First-principles data

Crystal, Space group, Theory, Result
Mg6Si2SO, C2/m, r2SCAN, avg. distance from O to its 6 NNs 2.166 Å; avg. distance from S to its 6 NNs 2.495 Å
Sc6O5, C2/m, r2SCAN, avg. distance from O to its 6 NNs 2.224 Å